At the HISS level, CaAl2Se3S [Ccc2, orthorhombic] shows a calculated VBM–CBM gap of 4.58 eV.